First-principles data

| formula | system | theory | remark | ΔBE(Ga 2p3/2) vs. the substrate peak [eV] |
|---|---|---|---|---|
| amorphous InGaZnO4 with 6.9 OH groups/nm² | surface Ga atom (bonded to 3 O, and to N of the adsorbate; 1.0 Å below the adsorbate-free surface's top heavy atom) beside reacted Zr(NMe2)4 (turned into C8H25N4Zr (with H from the slab, on Ga and O)), coverage 0.86 per nm² | PBEsol ΔSCF on r2SCAN+rVV10 geometries | its lab check passed, but had no case like this; one small patch, and a learned potential made the glass; the surface is metastable, as it has a lower form; other products may be lower | 0.19 |